Ta2NbMo3 (I4/mmm), I4/mmm configuration, 67% heteroatomic pairs | DFT (LDA) | electronic DOS in a window of about ±0.4 eV centered on the Fermi energy 0.752 states/eV per atom
MgGeSbAs (C2), C2 configuration, 67% heteroatomic pairs | hybrid DFT (HSE06) | calculated E_gap 0.99 eV
TaAg (P4/mmm) | SevenNet-l3i5 (machine-learned potential) | bulk modulus B 165 GPa
ordered V3Sn0.5Ge0.5 (Pm-3) | DFT (r2SCAN) (remark: doubtful: the cells may be in different spin or electronic states, so their differences needn't come from the stated change) | electronic DOS in a window of about ±0.2 eV centered on the Fermi energy 1.468 states/eV per atom | VRH shear modulus G 11.55 GPa | Hill-averaged Young's modulus 33.93 GPa | C11 198.2 GPa | C12 176.2 GPa | C44 11.92 GPa
YPt2Al (P63/mmc) | DFT-PBEsol (remark: without LO-TO splitting) | ω_max(Γ) 303 cm-1
In2Ga3As5 (Imm2), +2% biaxial strain in the (001) plane | WC | calculated E_gap 0.00 eV; vs expt.: Ga0.6In0.4As (alloy, F-43m): band gap 0.9 eV (polycrystal, direct, n-type, extrapolated to 0 K, optical absorption)
La2PdHgSb2O2 (P-4m2) | MS-PBEl | electronic DOS in a window of about ±0.2 eV centered on the Fermi energy 0.293 states/eV per atom
Ni2CuAl4 (R-3m) | r²SCAN+rVV10 | formation energy from the elements -0.23 eV per atom
alpha-elemental iron | PBEsol+DMFT | largest paramagnetic-state d-shell local moment at long times 1.633 μB | largest instantaneous d-shell magnetic moment 2.272 μB
Pu (Fddd) | DFT (r2SCAN) | electronic DOS in a window of about ±0.2 eV centered on the Fermi energy 1.971 states/eV per atom | mean Fermi speed 2.576 10⁵ m/s
Ag2TiBr6 (R-3) | DFT (r2SCAN) | calculated E_gap 1.09 eV
BeAg2SnTe4 (Fmm2) | DFT-PBEsol | volume per atom 29.3 Å³ per atom
BaSrMgS2I2 (Cmmm) | PET-OMat-S (machine-learned potential) | transverse wave speed c_T in a polycrystalline solid 1.860 km s⁻¹ | θ_D^el 195.9 K
WCl6 (tungsten(VI) chloride) (R-3), at a pressure of 6 GPa | HSE06+D3 | ΔV/V -26.15 %
C12H10P2Te2 (P1), at a pressure of 2 GPa | SOGGA11-X | calculated E_gap 2.77 eV
Si4CSn3 (Cm), at a pressure of 1 GPa | DFT (r2SCAN) | longest C bond length in the first coordination shell 2.198 Å | ΔV/V -1.320 %
pyrochlore-type lanthanum zirconium oxide, under biaxial strain of -2% in the (001) plane | HLE16 (remark: doubtful) | hole conductivity effective mass (directional harmonic mean) 0.957 m0
D022 VNi3 (I4/mmm) | N12 | electronic DOS in a window of about ±0.2 eV centered on the Fermi energy 0.692 states/eV per atom | mean Fermi speed 2.712 10⁵ m/s
Y2ScZn6Al6 (Fmmm) | DFT-PBEsol | volume per atom 17.5 Å³ per atom
ordered GaAs0.4Sb0.6 (R3m), (0001) biaxial strain, ε_∥ = +1.5%, ε_⊥ = 0 | DFT (r2SCAN) | mean distance to the closest neighbouring atom 2.557 Å | shortest Sb nearest-neighbour distance 2.635 Å | longest Sb bond length in the first coordination shell 2.672 Å
CoMn7 (Fm-3m) | DFT-PBEsol (remark: not the ground state; doubtful) | electronic DOS in a window of about ±0.2 eV centered on the Fermi energy 1.395 states/eV per atom | VRH shear modulus G 150.2 GPa | Hill-averaged Young's modulus 388.1 GPa | C11 429.9 GPa | C12 250.3 GPa | C44 212.1 GPa
Sn5S2Se2Te (R3m), at 0.5 GPa | DFT-PBEsol | ΔV/V -0.867 %
ordered Ge2.5Si2.5C2 (R3m) | MACE-MPA-0 (machine-learned potential) | lowest q = 0 optical phonon frequency ν_opt (minus sign if imaginary) 43.02 cm-1
C2Br3N (Cmc21), at a pressure of 3 GPa | TASK | hole conductivity effective mass (directional harmonic mean) 1.373 m0
ZnPd2In (P4/mmm) | DFT-PBEsol (remark: without LO-TO splitting) | ω_max(Γ) 189 cm-1
CaAs4 (P21/c) | hybrid DFT (HSE06) | formation energy from the elements -0.50 eV per atom
TaWCo6 (Pmm2), under biaxial strain of -1% in the (001) plane | PBEsol+DMFT | largest paramagnetic-state d-shell local moment at long times 0.346 μB | largest instantaneous d-shell magnetic moment 1.459 μB | quasiparticle mass renormalization 1.525
Y3La3Ta2O14 (C2) | DFT-PBEsol (remark: doubtful) | electron band mass 1.16 m0
In7P4Sb3 (R3m) | DFT (r2SCAN) | volumetric mass density 5.177 g/cm^3 | mean distance to the closest neighbouring atom 2.626 Å | unit cell dimension a 4.369 Å | unit-cell parameter c 75.25 Å | ⟨d⟩ from the In site to its 4 NNs 2.683 Å
Cr2Ir3 (I4/mmm) | SevenNet-l3i5 (machine-learned potential) | C44 203.4 GPa | Poisson's ratio (Hill) 0.317 | polycrystalline P-wave velocity 5.178 km s⁻¹ | transverse wave speed c_T in a polycrystalline solid 2.679 km s⁻¹ | θ_D^el 375.1 K
Hf2FeIr2CoGa2 (P-4m2) | PBEsol+DMFT | largest paramagnetic-state d-shell local moment at long times 0.630 μB | largest instantaneous d-shell magnetic moment 1.705 μB | quasiparticle mass renormalization 1.906
SrZnF4 (I41/a) | HSE06+BSE | lowest direct exciton binding energy 1.647 eV | energy of the first bright exciton 5.928 eV | strong optical absorption onset E_onset at 10 μm⁻¹ 5.791 eV | reflectance at 589 nm 4.233 % | index of refraction n for 589 nm light 1.518; vs expt.: refractive index 1.455 (at 589 nm, mean index of uniaxial crystal)